HSE06 hybrid DFT gives GaPd<sub>5</sub>Y (space group P4/mmm) a density of states within about 0.4 eV of the Fermi level of 0.241 states/eV per atom. DFT-LDA predicts that IrWNbO<sub>9</sub> (space group P3) has a density of states within about 0.4 eV of the Fermi level of 0.375 states/eV per atom. BEEF-vdW predicts that neutral antisite Sb on the Pt sublattice (site 1 of 5) in Pt<sub>5</sub>LaSb (space group P-1) (42-atom cell) has a density of states within about 0.4 eV of the Fermi level of 0.442 states/eV per atom. r2SCAN meta-GGA gives In on the Si site (site 3 of 3) in pentaniobium trisilicide (space group Fmmm) (1 in 12) a density of states within about 0.4 eV of the Fermi level of 0.371 states/eV per atom. r2SCAN meta-GGA gives B2 CaCd (space group Pm-3m) a density of states within about 0.4 eV of the Fermi level of 0.618 states/eV per atom. DFT (PBEsol) gives Ge substituting for Al (site 1 of 3) in TiAl5 (space group C2/m) (1 in 30) a density of states within about 0.4 eV of the Fermi level of 0.632 states/eV per atom. rVV10 predicts that Br on the Te site (site 2 of 3) in Pd<sub>2</sub>HfTe<sub>6</sub> (space group P-3m1) (1 in 24) has a density of states within about 0.4 eV of the Fermi level of 0.504 states/eV per atom. AM05 gives AuNiAg<sub>2</sub> (space group Cmmm) a density of states within about 0.4 eV of the Fermi level of 0.969 states/eV per atom. HSE06 hybrid DFT predicts that a neutral W-site vacancy (site 3 of 3) in Rh<sub>5</sub>W<sub>3</sub> (space group Amm2) (32-atom cell) has a density of states within about 0.4 eV of the Fermi level of 0.569 states/eV per atom. DFT (PBEsol) gives neutral antisite Ru on the Ga sublattice in Ga<sub>2</sub>PtRu (space group P4/mmm) (32-atom cell) (remark: doubtful: the average over energy may be far from the value at the Fermi level itself, and can even change the other way) a density of states within about 0.4 eV of the Fermi level of 0.465 states/eV per atom. optB88-vdW predicts that a neutral Nb-site vacancy in Nb<sub>3</sub>TaC<sub>4</sub> (space group Pm-3m) (32-atom cell) has a density of states within about 0.4 eV of the Fermi level of 0.347 states/eV per atom. r2SCAN meta-GGA gives a neutral Co-site vacancy in Co<sub>2</sub>FeScC (space group P4/mmm) (30-atom cell) (remark: doubtful) a density of states within about 0.4 eV of the Fermi level of 0.548 states/eV per atom, a spin polarisation near the Fermi level of -7.75 %, a net spin moment of the cell of 12.36 μB and a largest spin moment on one atom of 1.861 μB.